DFT results

| Formula | System | Method | Remark | Reaction threshold energy from thermochemistry at 0 K [eV] |
|---|---|---|---|---|
| the gas-phase dissociative electron attachment e⁻ + CHBr2 → CBr2⁻ + H | - | r²SCAN-D4//ωB97X-D3(BJ) | not checked against measurements | 1.70 |
| gas-phase dissociative ionization e⁻ + GaMe(NH2)2 → Ga(NH2)2⁺ + CH3 + 2 e⁻ | - | ωB97M-V//ωB97X-D3(BJ) | not checked against measurements | 9.95 |
| gas-phase dissociative electron attachment e⁻ + Mo(NtBu)F → MoF + NtBu⁻ | - | ωB97M-V//ωB97X-D3(BJ) | not checked against measurements | 4.39 |
| gas-phase dissociative electron attachment e⁻ + W(tBu)Cl5 → WCl5⁻ + tBu | - | PBE0-D3(BJ)//ωB97X-D3(BJ) | not checked against measurements | -2.80 |
| loss of O⁻ from PtOF2 on gas-phase electron attachment to leave neutral PtF2 | - | ωB97M-V//ωB97X-D3(BJ) | not checked against measurements | 0.79 |
| gas-phase dissociative ionization e⁻ + SnMe3(OPh) → SnMe2(OPh)⁺ (rearranged) + CH3 + 2 e⁻ | - | ωB97M-V//ωB97X-D3(BJ) | not checked against measurements | 9.47 |
| loss of O⁻ from SO2I2 on gas-phase electron attachment to leave neutral SOI2 | - | B2GP-PLYP-D3(BJ)//ωB97X-D3(BJ) | not checked against measurements | 2.53 |
| gas-phase dissociative ionization e⁻ + SiMeBr2 → SiMeBr + Br⁺ + 2 e⁻ | - | r²SCAN-D4//ωB97X-D3(BJ) | not checked against measurements | 14.81 |
| dissociative electron attachment to gas-phase RhOBr2 yielding RhBr2⁻ + O | - | PBE0-D3(BJ)//ωB97X-D3(BJ) | not checked against measurements | 0.16 |
| appearance of N⁺ from gas-phase BN under electron impact (co-products: B + 2 e⁻) | parent molecule: boron mononitride | PBE0-D3(BJ)//ωB97X-D3(BJ) | not checked against measurements | 19.41 |
| dissociative electron attachment to gas-phase AsH(NH2) yielding As(NH2)⁻ + H | - | PBE0-D3(BJ)//ωB97X-D3(BJ) | not checked against measurements | 2.17 |
| gas-phase dissociative ionization e⁻ + Fe(acac) → Fe + acac⁺ (rearranged) + 2 e⁻ | acac: acetylacetonato | PBE0-D3(BJ)//ωB97X-D3(BJ) | not checked against measurements; a ground state's spin is unsure | 11.90 |
| loss of Br⁻ from NbBr5 on gas-phase electron attachment to leave neutral NbBr4 | - | r²SCAN-D4//ωB97X-D3(BJ) | not checked against measurements | -0.94 |
| gas-phase dissociative electron attachment e⁻ + AlMe2Cl → AlMeCl⁻ + CH3 | - | PBE0-D3(BJ)//ωB97X-D3(BJ) | not checked against measurements | 1.98 |
| the gas-phase dissociative ionization e⁻ + B2(OH)4 → B(OH)2⁺ + B(OH)2 + 2 e⁻ | parent molecule: tetrahydroxydiboron | ωB97M-V//ωB97X-D3(BJ) | not checked against measurements | 11.10 |
| ionizing collision of an electron with a free InCl2(NH3) molecule producing InCl(NH3) + Cl⁺ + 2e | - | CCSD(T)//ωB97X-D3(BJ) | not checked against measurements | 15.14 |
| gas-phase ion-pair formation e⁻ + Me2SO → CH3S(O)CH2⁺ (rearranged) + H⁻ + e⁻ | parent molecule: dimethyl sulfoxide | PBE0-D3(BJ)//ωB97X-D3(BJ) | not checked against measurements | 10.95 |
| gas-phase dissociative ionization e⁻ + CuCp(OH2) → CuCp + H2O⁺ + 2 e⁻ | - | ωB97M-V//ωB97X-D3(BJ) | not checked against measurements | 13.31 |
| the gas-phase dissociative ionization e⁻ + SnCl2(OH) → SnCl2 + OH⁺ + 2 e⁻ | - | r²SCAN-D4//ωB97X-D3(BJ) | not checked against measurements | 14.94 |
| gas-phase dissociative ionization e⁻ + Ru(C6H6)(cod) → Ru(cod)⁺ + C6H6 + 2 e⁻ | cod: 1,5-cyclooctadiene | ωB97M-V//ωB97X-D3(BJ) | not checked against measurements | 8.58 |
| the gas-phase dissociative electron attachment e⁻ + BMeBr → BBr + CH3⁻ | - | B2GP-PLYP-D3(BJ)//ωB97X-D3(BJ) | not checked against measurements | 2.96 |
| electron-impact fragmentation of Al(NH2)3 gas into the positive ion Al(NH2)2⁺ and the negative ion NH2⁻ | - | ωB97M-V//ωB97X-D3(BJ) | not checked against measurements | 10.50 |
| gas-phase dissociative electron attachment e⁻ + HiPr-fmd → (CH3)2CHNCHNH + iPr⁻ | parent molecule: N,N'-diisopropylformamidine | ωB97M-V//ωB97X-D3(BJ) | not checked against measurements | 3.73 |
| gas-phase ion-pair formation e⁻ + ZrCl4(NCMe) → ZrCl3(NCMe)⁺ + Cl⁻ + e⁻ | NCMe: acetonitrile | r²SCAN-D4//ωB97X-D3(BJ) | not checked against measurements | 6.95 |